Computed values

We ran transition-state theory on r2SCAN+rVV10 on one Ne atom in amorphous Si2N2O (at one cell's bottleneck, in a ring of 6 Si, 5 N and 1 O atoms, centred 1.92 Å from the nearest atom of the undisturbed glass, closest contact Ne to O 2.19 Å) (remark: not checked against measurements; a learned potential made the glass; uncertain by an order of magnitude or more; a real film may be far more permeable) and found that its log10 of that cell's dilute-gas permeability in mol/(m s Pa) at 25 °C is -37.5, its log10 of that cell's dilute-gas permeability in mol/(m s Pa) at 200 °C is -28.8, its log10 of that cell's dilute-gas permeability in mol/(m s Pa) at 400 °C is -24.4 and its log10 of that cell's dilute-gas permeability in mol/(m s Pa) at 900 °C is -19.9.
We ran RPBE ΔSCF on r2SCAN+rVV10 geometries on a surface Ru atom (bonded to 9 Ru, and to O of the adsorbate; 1.2 Å below the adsorbate-free surface's top heavy atom) beside intact adsorbed EtCOOH on Ru(0001) with a quarter monolayer of atomic oxygen adsorbed at hcp hollows in a (2×2) arrangement (areal coverage of 0.99 per square nanometer) (remark: its lab check passed, but had no case like this) and found that its Ru 3d5/2 binding energy (referenced to the Fermi level, calibrated to one measured line) is 279.77 eV and its Ru 3d5/2 binding energy shift relative to the substrate peak is -0.22 eV.
When removal of one neutral CF3 fragment from the free Si(CF3)Cl3⁻ ion to leave SiCl3⁻ is calculated with ωB97M-V//ωB97X-D3(BJ) (remark: not checked against measurements), the 0 K dissociation energy is 1.54 eV.
When an N atom (in C2H7AlN; bonded to 2 H and Al; accepting an H bond from O) of the adsorbed product of the step O-AlEt2* + NH3 → O-AlEt(NH2)* + C2H6 (earlier: AlEt3 monomer binds at O-H and loses Et as C2H6) on α-cristobalite SiO2(101) slab with single (Q3) silanols at a coverage of 4.9 nm⁻² (areal coverage of 0.61 per square nanometer) is calculated with PBEsol ΔSCF on r2SCAN+rVV10 geometries (remark: its lab check passed, but had no case like this; the product may have lower forms), the N 1s core ionization energy (relative to the vacuum level of the surface with no adsorbate, calibrated using one experimental peak) is 403.93 eV.